Simulation summary

gas-phase dissociative ionization e⁻ + Nb(OEt)4 → Nb(OEt)3 + OEt⁺ (rearranged) + 2 e⁻ by ωB97M-V//ωB97X-D3(BJ) (remark: not checked against measurements) => thermochemical threshold at 0 K 10.02 eV
gas-phase dissociation Li(Me-amd) → Li + Me-amd, Me-amd: N,N'-dimethylacetamidinato by PBE0-D3(BJ)//ωB97X-D3(BJ) (remark: not checked against measurements) => BDE(0 K) 3.56 eV
non-crystalline HfAl2O5, reaction Al-O + H2O → Al-OH + H-O of one molecule with one Al-O bond, single typical site, bond length 1.75 Å, target Al coordination: 4 O, leaving O coordination: 1 Al and 2 Hf, angles to the bond at O: 96°, 126° by r²SCAN+rVV10 (remark: this method missed its lab check on reaction energies; a learned potential made the glass; other bonds change too; the search is unsure in glasses with a metal; the attacked bond doesn't fully break; includes a lasting rearrangement of the glass) => energy of reaction from the separated gas molecule and glass, negative when energetically favored 0.32 eV
amorphous InGaZnO4 with 6.9 OH/nm², reaction O-GaMe2* + H2O → O-GaMe(OH)* + CH4 (co-reactant's ligand exchange; following O-H* + GaMe3 → O-GaMe2* + CH4; the grafted Ga is bonded to two O of the surface), periodic surface cell, 1.16 nm² by rev-vdW-DF2//r²SCAN+rVV10 (remark: not checked against measurements; one patch of a glass that a learned potential made; other bonds change too) => energy of the separated products relative to the separated reactants -0.69 eV, energy of reaction from isolated reactants to adsorbed products, before any product desorbs -0.88 eV, energy of desorption of the gaseous product 0.18 eV
AlAs in F-43m, slip by 1/2[1-10] on (111), in the shuffle set, with 2×10²⁰ free holes per cm³ by DFT-r2SCAN => length of the slip vector, b 4.016 Å
bare W(110) slab, Mo(C6H6)2 adsorbed on a full inhibitor layer of acetic acid (bound by AcOH → C2H3O2* + ½ H2; 7.4 per nm²), less one molecule per cell,, simulation cell cross-section 1.48 nm² by r²SCAN+rVV10 (remark: not checked against measurements; a structure isn't fully relaxed) => energy of molecular adsorption, with negative values meaning bound -0.40 eV
clean (-111) face of HfO2 in the monoclinic phase, Si atom (in C4H12NSi; bonded to 2 H and N, and to O of the surface) of reacted SiH2(NHtBu)2 (split into C4H12NSi (on Hf and O) and C4H10N (on Hf)), adsorbed at a surface density of 0.76 × 10¹⁴ per cm² by r²SCAN ΔSCF on r²SCAN+rVV10 geometries (remark: its lab check passed, but had no case like this; other products may be lower) => Si 2p3/2 core-electron binding energy (CEBE) from the adsorbate-free substrate's vacuum level on a scale anchored to one measured line 107.15 eV
the transition state of the gas-phase ligand exchange TiCl4 + SiH(CH3)3 → TiHCl3 + SiCl(CH3)3, singlet path by ωB97X-D3(BJ) => imaginary frequency ν‡ (absolute value) 173 cm⁻¹, titanium–silicon interatomic distance for the additional bond joining the reactants 3.18 Å, Ti-Si Mayer bond order (extra bond between the reactants) 0.18, q_Hirshfeld (first reactant fragment) -0.09 e
α-quartz SiO2(0001) with 9.7 geminal silanols per nm², recoil ejection of O from the surface, PKA: O with 2 O–Si bonds to the surface, depth from topmost atom: 1.51 Å, E_PKA = 12.93 eV, direction: outward normal, cell: 1.44 nm², temperature: 0 K, one trajectory by r²SCAN molecular dynamics => potential energy gained by the system at time 4.45 fs 2.18 eV, potential energy gained by the system at time 9.51 fs 5.04 eV, potential energy gained by the system at time 15.72 fs 7.47 eV, potential energy gained by the system at time 22.21 fs 8.71 eV, potential energy gained by the system at time 31.15 fs 9.79 eV, potential energy gained by the system at time 43.15 fs 10.85 eV
SrHfO3 perovskite with 2 Al on Hf sites and 1 oxygen vacancy per 8 f.u., lowest arrangement found, stress-free, space group Amm2 by r²SCAN+rVV10 (remark: not checked against measurements) => average Sr–ligand bond length 2.704 Å, shortest Sr–X bond (X = any bonded atom) 2.451 Å, Sr effective coordination number 8.8, maximum Sr displacement from the ideal position 0.17 Å, average Hf–ligand bond length 2.068 Å, shortest Hf–X bond (X = any bonded atom) 2.037 Å
AlB2-type TaB2 by DFT-r2SCAN => unit-cell parameter a 3.090 Å, cell parameter along the c axis 3.304 Å; vs experimental value: a = 3.098 Å (hexagonal)
Si(100)-(2×1), with one OH and one H on each dimer, and every OH on the same side of the row, O atom (in OH; bonded to H, and to Si of the surface; accepting an H bond from O) of reacted H2O2 (split into 2 × OH (on Si)), coverage 0.85 per nm² by r²SCAN ΔSCF on r²SCAN+rVV10 geometries (remark: other products may be lower) => O 1s core-electron binding energy (CEBE) from the adsorbate-free substrate's vacuum level on a scale anchored to one measured line 537.26 eV
gas-phase reaction GaH2(OEt) → GaH + EtOH by transition-state theory on ωB97M(2)//PBE0-D3(BJ) (remark: not checked against measurements) => log10(k∞/s⁻¹) at 200 °C -13.2, log10(k∞/s⁻¹) at 300 °C -8.6, log10(k∞/s⁻¹) at 400 °C -5.3
the gas-phase addition MoO2F2 + SiH4 → MoO(SiH3)(OH)F2 by ωB97X-D3(BJ) => Hirshfeld partial charge on the Mo atom of the first reactant 1.10 e, d(H–Si) of the reacting bond in the second reactant 1.48 Å, Mayer bond order (MBO) of the reactive H–Si bond in the second reactant 0.96
aqueous cleavage of the Si-N bond of Si(SiH3)(NH2)2-NHSiH3 (a cluster model of silicon-rich nitride) by HF with H3O⁺, microsolvated by 3 additional H2O, c(preassociated etchant) = 1 mol/L, associative path by ωB97M-V/SMD//B3LYP-D4 (remark: this method missed its lab check; probably overstates the barrier, as another protonated group would leave first; ωB97M-V's Si-N barriers are far below those from measured etch rates) => Gibbs free energy of activation ΔG‡ at 25 °C for the greatest climb from the reactants or any previously reached minimum 35.4 kJ mol⁻¹, per-bond log10 TST rate (rate in s⁻¹) for 1 M preassociated etchant at T = 25 °C 6.6
elementary step Mo(C2H5)F* + * → MoF* + C2H5* on Mo(110) by rev-vdW-DF2 (remark: this method puts whole depositions too far uphill) => energy change of the surface reaction, each species adsorbed on its own -0.01 eV
antipolar orthorhombic (Pbca) ZrO2 with Sn on 3.12% of the cation sites and uncompensated vacancies on 3.12% of the O sites, stress-free, one quasi-random Zr31SnO62 cell by DFT (LDA) (remark: not checked against measurements) => shortest edge length of the pseudo-cubic unit cell 4.967 Å, intermediate pseudocubic lattice parameter 5.047 Å, longest pseudocubic axis 5.215 Å
bare Co(0001), reaction [C5H14NSi]* + Hf(NMe2)4 → NMe2* + [C5H14NSi]Hf(NMe2)3* (Hf(NMe2)4 = tetrakis(dimethylamido)hafnium) at a full inhibitor layer of (dimethylamino)trimethylsilane (bound by SiMe3(NMe2) → SiC5H14N* + ½ H2; 2.0 per nm²), 1.47 nm² cell by rev-vdW-DF2//r²SCAN+rVV10 (remark: not checked against measurements; a structure isn't fully relaxed; from a constrained structure, not a true saddle) => TS energy relative to separated reactants 1.63 eV, ETS − EIS, with the adsorbed state as initial state (IS) 2.35 eV
gallium–hafnium neutral-atom pair in isolation, lowest electronic state found, unrestricted calculation by scalar-relativistic Hartree-Fock (remark: unlike r2SCAN's) => net number of unpaired electrons at 0.4 Å 3, net number of unpaired electrons at 0.8 Å 5, net number of unpaired electrons at 0.9 Å 5, net number of unpaired electrons at 1 Å 5, net number of unpaired electrons at 1.1 Å 5, net number of unpaired electrons at 1.2 Å 5
gas-phase electron-impact dissociative ionization BiS + e⁻ → Bi⁺ + S + 2e⁻ by CCSD(T)//ωB97X-D3(BJ) (remark: not checked against measurements; an atom's spin-orbit lowering may be too small) => thermochemical threshold at 0 K 10.47 eV
amorphous In-Ga oxide (In:Ga = 1:1), O atom (bonded to 2 In and 1 Ga; 2.35 Å from the defect) at an O vacancy (charge +2; the missing O was bonded to 2 In and 1 Ga; nearest metals In at 2.1 Å, Ga at 2.5 Å, In at 2.6 Å, In at 3.2 Å and In at 3.3 Å) by HSE06 on r²SCAN geometries (remark: such values missed their lab check; a learned potential made the glass; includes a lasting rearrangement of the glass) => ¹⁷O quadrupole coupling constant (C_Q) 5.41 MHz
gaseous Si(nBu)F3, name: butyltrifluorosilane by ωB97X-D3(BJ) => Hirshfeld partial charge on silicon 0.58 e, Hirshfeld charge on the butyl ligand 0.00 e, net charge on each F atom from Hirshfeld population analysis -0.19 e
tellurium–lanthanum neutral-atom pair in isolation, lowest electronic state found, unrestricted calculation by scalar-relativistic r²SCAN => net number of unpaired electrons at 0.8 Å 3, net number of unpaired electrons at 1 Å 3, net number of unpaired electrons at 1.1 Å 3, net number of unpaired electrons at 1.2 Å 1, net number of unpaired electrons at 1.3 Å 3, net number of unpaired electrons at 1.4 Å 3
amorphous gallium zinc oxide with an atomic Ga:Zn ratio of 1:5, Zn atom (bonded to 4 O; 3.73 Å from the defect) at an O vacancy (charge 0; the missing O was bonded to 4 Zn; nearest metals Zn at 1.5 Å, Zn at 1.6 Å, Zn at 2.3 Å, Zn at 2.4 Å and Zn at 3.6 Å) by LAK on r²SCAN geometries (remark: such values missed their lab check; a learned potential made the glass) => QCC C_Q for Zn-67 16.7 MHz
β-SiC, C-site Li, relaxed off-site Li, interstitial–vacancy-like configuration, defect charge +3, excluding scattering by free electrons and holes by PBEsol (partly with r²SCAN force constants) + T-matrix and Boltzmann transport (remark: the same calculation in r2SCAN missed its lab check on dopants that give free carriers; the defect's scattering is probably a little low; may not be converged in the phonon mesh; from a small supercell, whose images affect the defect strongly) => phonon thermal conductivity at 300 K and a defect density of 1 × 10¹⁷ cm⁻³ 480 W m-1 K-1, phonon heat conductivity for 1 × 10¹⁸ defects per cubic centimetre at 300 K 460 W m-1 K-1, kL (300 K, defect conc. 1e19 cm⁻³) 361 W m-1 K-1, 300 K lattice thermal conductivity at a defect density of 1E20 cm-3 192 W m-1 K-1
GaP, Zn-O pair (Zn_Ga–O_P), charge 0, C3v symmetry, local vibrational mode: the highest of 2, 2-fold degenerate by RPBE at r²SCAN's lattice (remark: may lie within the host's longitudinal optical band) => harmonic mode frequency ω (64-site supercell, Brillouin zone sampled at one point) 401 cm⁻¹
gaseous Mg(thd)2, thd: 2,2,6,6-tetramethyl-3,5-heptanedionato by PBE0-D3(BJ) => d_Mg-O (central atom-ligand bond) 1.936 Å, IAO partial charge of the central Mg atom 1.66 e, Bader charge of the central Mg atom 1.77 e
AlN in P6_3mc, no. 186, wurtzite, (0001)[2-1-10] shear, all other stress components relaxed by RPBE => true shear stress at a shear strain of 1.4% 1.54 GPa, true shear stress at a shear strain of 3.5% 3.83 GPa, true shear stress at a shear strain of 7% 7.47 GPa, true shear stress at a shear strain of 10.5% 10.7 GPa, true shear stress at a shear strain of 14% 13.5 GPa, true shear stress at a shear strain of 17.5% 15.7 GPa
reaction N2* → 2 N* on Ni-terminated δ-Ni2Si(100) (axes b < a < c) by RPBE//rev-vdW-DF2 (remark: not checked against measurements) => energy change of the surface reaction, each species adsorbed on its own 1.67 eV
Al(Me-amd)(C2H5)2* dissociation into Al(Me-amd)(C2H5)* and C2H5* on Al/Ni-terminated NiAl(110), Me-amd: N,N'-dimethylacetamidinate by rev-vdW-DF2 (remark: this method puts whole depositions too far uphill) => energy change of the surface reaction, each species adsorbed on its own 0.01 eV
Cl-loss channel forming GeClI⁻ in DEA to gaseous GeCl2I by CCSD(T)//ωB97X-D3(BJ) (remark: not checked against measurements) => thermochemical threshold at 0 K 0.36 eV
single Cu adatom on 1 ML pseudomorphic Ir/Rh(111) by DFT-PBEsol (remark: the added element's arrangement is assumed) => shortest adatom–Ir bond length at the global-minimum site 2.48 Å, vertical distance above the outermost atom of the clean surface, at the minimum-energy site 1.94 Å, Bader charge at the most stable site 0.28 e, magnitude of the Hirshfeld atomic spin population N↑ − N↓ of the adatom at the minimum-energy site 0.00 μ_B, E_hcp − E_fcc 0.022 eV